First-principles data

Q: What does r2SCAN+SOC give for Ga4Zn3PdBa2 (No. 115)?
A: The DOS near E_F (about ±0.4 eV) is 0.451 states/eV per atom.

Q: What does PBEsol give for famatinite Cu3SbS4 (No. 121)?
A: The DOS near E_F (about ±0.4 eV) is 0.339 states/eV per atom.

Q: What does HSE06 give for Zn2AgLa (No. 225)?
A: The DOS near E_F (about ±0.4 eV) is 0.392 states/eV per atom.

Q: What does r2SCAN give for Fe at the Mn position (Fe_Mn) in Pt2MnMg (No. 123) (1 out of 8) (remark: not the ground state)?
A: The DOS near E_F (about ±0.4 eV) is 0.261 states/eV per atom, the spin polarization P close to the Fermi level is -28.32 %, the net magnetic moment of the simulation cell (spin only) is 36.03 μ_B and the largest local spin magnetic moment μ_spin is 4.099 μ_B.

Q: What does r2SCAN give for FeTa3Zr2 (No. 166)?
A: The DOS near E_F (about ±0.4 eV) is 0.774 states/eV per atom.

Q: What does r2SCAN give for a neutral P vacancy (site 1 of 2) in Ga6N3P2As (Pm) (24-atom cell)?
A: The DOS near E_F (about ±0.4 eV) is 0.120 states/eV per atom.

Task: estimate the SOGGA result for NiZr12Si11 (No. 44).
Answer: DOS near E_F (about ±0.4 eV) 0.453 states/eV per atom

Task: estimate the optB88-vdW result for Re substituting for Ti in TiRh3 (Pm-3m) (1 in 8).
Answer: DOS near E_F (about ±0.4 eV) 0.782 states/eV per atom

Task: estimate the r2SCAN result for a neutral Ga vacancy (V_Ga) in Heusler GaFe2Ti (32-atom supercell) (remark: doubtful).
Answer: DOS near E_F (about ±0.4 eV) 0.671 states/eV per atom and spin polarization P close to the Fermi level -5.28 %

Task: estimate the HSE06 result for neutral antisite Zr on the Ti sublattice (Zr_Ti) (site 5 of 5) in Ti6Zr2Si7Ge (No. 8) (32-atom supercell).
Answer: DOS near E_F (about ±0.4 eV) 0.260 states/eV per atom

Task: estimate the PBEsol result for a neutral C interstitial in PtZn7 (Fm-3m) (32-atom cell).
Answer: DOS near E_F (about ±0.4 eV) 0.285 states/eV per atom

Task: estimate the PBEsol result for Ta at the In position (Ta_In) in CsCl-type InPd (1 out of 16).
Answer: DOS near E_F (about ±0.4 eV) 0.432 states/eV per atom

Task: estimate the BEEF-vdW result for B substituting for O in hexagonal ZrO (P-62m) (1 in 18).
Answer: DOS near E_F (about ±0.4 eV) 0.208 states/eV per atom

Q: What does PBEsol give for neutral interstitial H (H_i) in NiPt4Ca2Ge3 (No. 115) (30-atom supercell)?
A: The DOS near E_F (about ±0.4 eV) is 0.562 states/eV per atom.

Task: estimate the SOGGA result for MoW4Nb (No. 12).
Answer: DOS near E_F (about ±0.4 eV) 0.447 states/eV per atom

Task: estimate the HSE12s result for Nb substituting for Mo in VMoSb4 (Cm) (1 in 6).
Answer: DOS near E_F (about ±0.4 eV) 0.298 states/eV per atom